DFT results

## clean (0001) facet of α-phase Al2O3, ordered monolayer of the sulfonic acid C18H38O3S (R-SO3H → RSO3* + H*, R = octadecyl, H* on a surface anion), 3.41 molecules per nm², 2 per cell
rev-vdW-DF2 results
remark: not checked against measurements
reaction energy per molecule relative to the uncoated surface and gas-phase molecules (negative = favorable): -4.36 eV
ΔE_rxn per unit area (vs uncoated surface + gas, negative if exothermic): -14.8 eV/nm²

## MoF adsorbed on Si-terminated Mo3Si(110)
r2SCAN+rVV10//rev-vdW-DF2 results
remark: the same calculation in rev-vdW-DF2 missed its lab check
formation energy relative to Mo(s), HF(g) and H2(g): -0.48 eV